Ni$_{7}$Pt$_{4}$ [P$\bar{1}$, #2] by r2SCAN -> maximum on-site magnetic moment 0.95 μB, J$_{s}$ 0.60 T, Fermi-level spin polarization magnitude 64 %, energy by which FM order is favored over the best competing order 36 meV per magnetic atom
Mg$_{4}$TeSe$_{3}$ [P4/nmm, #129] by G₀W₀@r2SCAN (with r2SCAN's spin-orbit coupling added) -> theoretical E$_{g}$^dir (G0W0+SOC) 2.63 eV, theoretical E$_{g}$,dir − E$_{g}$ (G0W0+SOC) 0.18 eV
CsCrGeSeS$_{3}$ [R$\bar{3}$, #148] by r2SCAN -> maximum on-site magnetic moment 2.70 μB, J$_{s}$ 0.00 T, energy by which FM order is favored over the best competing order -7 meV per magnetic atom
Pd3B [Cmcm], (111) surface by r2SCAN -> work function 4.6 eV